First-principles data

Sb₃AsO₆ [P2₁] by DFT-HSE06 → theoretical VBM–CBM gap 4.55 eV
HgSe₂ (mercury selenide) [P3₁21] by DFT-HSE06 → theoretical VBM–CBM gap 1.67 eV
WMo₂O₆ (tungsten molybdenum oxide) [P-31m] by DFT-HSE06 → theoretical VBM–CBM gap 1.20 eV
chalcopyrite ZnSiSb₂ by r2SCAN+rVV10 → theoretical VBM–CBM gap 0.83 eV
ordered Hg₀.₅Zn₀.₅Te [I-42d] by G0W0 with spin-orbit coupling → theoretical VBM–CBM gap 0.86 eV
AgVO₃ (silver vanadium oxide) [R3c] by DFT-HSE06 → theoretical VBM–CBM gap 2.82 eV
CF₄ phase II by DFT-HSE06 → theoretical VBM–CBM gap 11.73 eV
arsenopyrite-type IrN₂ by DFT-HSE06 → theoretical VBM–CBM gap 1.15 eV
PtSb₂Te₅ [R-3m] by r2SCAN+rVV10 → theoretical VBM–CBM gap 0.00 eV
Mg₂WMoN₄ (magnesium tungsten molybdenum nitride) [P-6m2] by DFT-HSE06 → theoretical VBM–CBM gap 1.04 eV
SrLaAuTe₃ (strontium lanthanum gold telluride) [Pnma] by DFT-HSE06 → theoretical VBM–CBM gap 1.44 eV
BaSn₂Te₂Se [I4/mmm] by TASK → theoretical VBM–CBM gap 0.99 eV
BaPbHf₂(BO₃)₄ [R-3c] by DFT-HSE06 → theoretical VBM–CBM gap 5.67 eV
Nd₃WCr₂B₁₂ (neodymium tungsten chromium boride) [Cmmm] by DFT-HSE06 (remark: 4f levels left out) → theoretical VBM–CBM gap 0.00 eV
CsRb₅BaSi₈O₂₀ [Pm] by DFT-r2SCAN → theoretical VBM–CBM gap 4.90 eV
Pt2Al [Fm-3m] by DFT-r2SCAN → theoretical VBM–CBM gap 0.00 eV
Ba₁₂Hf₆Zr₅TiO₃₆ [C2/m] by DFT-HSE06 → theoretical VBM–CBM gap 4.45 eV
ordered Mg₀.₇₅Cd₀.₂₅Po [P-3m1] by DFT-HSE06 (remark: without spin-orbit coupling) → theoretical VBM–CBM gap 0.54 eV
ordered Mg₂.₇₅Hg₀.₂₅As₂ [C2] by DFT-HSE06 → theoretical VBM–CBM gap 1.66 eV
ordered CdSb₀.₅As₀.₅ [P2₁/c] by DFT-HSE06 → theoretical VBM–CBM gap 0.23 eV
ThVO₄Cl [C2/m] by r2SCAN+rVV10 → theoretical VBM–CBM gap 3.09 eV
ordered CdTe₀.₅S₀.₅ [I-42d] by DFT-HSE06 → theoretical VBM–CBM gap 1.59 eV
K2CoPt2S4 [C2/m] by DFT-r2SCAN → theoretical VBM–CBM gap 0.85 eV
BaGaON [Pbca] by DFT-HSE06 → theoretical VBM–CBM gap 3.47 eV
TlAgCd₂Te₄ (thallium silver cadmium telluride) [Pmn2₁] by r2SCAN+rVV10 → theoretical VBM–CBM gap 0.35 eV
MgNiO2 [P4/mmm] by r2SCANh → theoretical VBM–CBM gap 4.17 eV
Sr2AuBi [Fm-3m] by DFT-HSE06 → theoretical VBM–CBM gap 0.65 eV
LiGa₄GeO₈ [R3m] by DFT-r2SCAN → theoretical VBM–CBM gap 0.00 eV
CdTe (cadmium telluride) [P6₄22] by DFT-HSE06 → theoretical VBM–CBM gap 0.92 eV; vs lab value: CdTe (zincblende, F-43m): band gap = 1.43 eV (298 K)
Nd7Mn9O28 [Pm] by DFT-r2SCAN (remark: 4f levels left out) → theoretical VBM–CBM gap 0.94 eV
NaBiTi₂O₂F₈ [C2] by r2SCANh → theoretical VBM–CBM gap 4.57 eV
Sc2S3 [Fddd] by DFT-HSE06 → theoretical VBM–CBM gap 2.00 eV; vs lab value: band gap = 2.8 eV